Simulation summary

| Compound | Space group | Method | Result |
|---|---|---|---|
| Rb6PtTe2 | Immm | r2SCAN+rVV10 | E_form -0.77 eV per atom |
| Co18Ge17B | Cm | r2SCAN | E_form -0.04 eV per atom |
| YScBr3 | C2/m | HSE06+D3 | average volume per atom 27.0 Å^3/atom |
| LaNiIn | P-62m | r2SCAN | shear modulus of elasticity 26 GPa; Young's modulus 69 GPa |